a free-standing (100) slab of polar orthorhombic (Pca21) HfO2 with 4 cation layers (polar axis: c, adsorbed H2O: 2 per face, cell area: 25 Å²) was studied in r²SCAN+rVV10 (remark: not checked against measurements), where its ⟨M–H2O⟩ bond length for surface H2O on 1 metal center equals 2.30 angstrom and its average Bader charge per surface H2O with 1 cation neighbor equals 0.02 e.